First-principles data

Crystal  Space group  System  Theory  Result
Al$_{2}$Mo$_{5}$  C2/m  -  PET-OMAD-S (machine-learned potential)  lowest optical phonon frequency at Γ (imaginary shown as negative) 121.0 cm^-1
VSn4  I-42m  +1% uniaxial strain along [100]  r2SCAN  total magnetic moment per atom 0.00 μ_B/atom
BaPbHgO$_{2}$Cl$_{2}$  Cm  in the BaPbHgO$_{2}$Br$_{2}$ lattice  PBEsol  bulk modulus B$_{0}$ 19 GPa
Sr$_{3}$Nb$_{2}$TiO$_{9}$  P$\bar{3}$m1  -  HISS  calculated band gap 0.00 eV